Computed values

α-Ga2O3 / HISS / theoretical energy gap: 5.81 eV [lab value: band gap = 5.1 eV (α, corundum)]
Pd2Ge3 in Pnma / hybrid DFT (HSE06) / theoretical energy gap: 0.00 eV
chalcopyrite GaAlAs2 in I-42d, (110) surface, 10.0 Å film / hybrid DFT (HSE06) / theoretical energy gap: 1.40 eV
CrNiN2 in I-42d / DFT-LDA / theoretical energy gap: 0.00 eV
Sc2ZrZn, (110) film, approximately 9 Å thick, indexed in the ordered unit cell, with Al on the outermost Sc sites / hybrid DFT (HSE06) / theoretical energy gap: 0.00 eV
Ba5Mg4Ga, (110) film, about 9 Å thick ({110} on the underlying cubic axes), with Ge for the outermost Ga / HSEsol / theoretical energy gap: 0.00 eV
MgCdSSe in P4/mmm, (110) surface, 10.9 Å film / HISS / theoretical energy gap: 1.32 eV
Cu2SnSSe2(110) in Cmc21, film 11.8 angstroms in thickness / r2SCAN+D3(BJ)-ATM / theoretical energy gap: 0.40 eV
SrCa2Al(110) in P4mm, film 10.9 angstroms in thickness / DFT (r2SCAN) / theoretical energy gap: 0.00 eV
ZrPdIn2, (001) film, approximately 10 Å thick, indexed in the ordered unit cell, with Tl on the outermost In sites / hybrid DFT (HSE06) / theoretical energy gap: 0.00 eV
LaPtGa2Al in Imm2 / BEEF-vdW / theoretical energy gap: 0.00 eV
elpasolite-type Cs2NaAlF6(110), film 9.1 angstroms in thickness / BEEF-vdW / theoretical energy gap: 4.75 eV